At the PBEsol with a finer k-mesh on r2SCAN+rVV10 geometries level, a shorted metal-ferroelectric-metal structure of Pca2_1 Hf0.5Zr0.5O2(001) with W(110) as top and bottom electrodes (8 cation planes thick, ordered alloy, bcc W strained to fit the film, single domain, polarization counted from cubic fluorite, with Si in place of all the outermost cations at its top interface, polarized toward the top interface) (remark: the same calculation in HSE06 missed its lab check) shows an electron barrier (interface that the polarization points away from) of 1.31 eV, an electron barrier (interface that the polarization points toward) of 1.04 eV, a hole barrier (interface that the polarization points away from) of 2.74 eV and a hole barrier (interface that the polarization points toward) of 3.01 eV.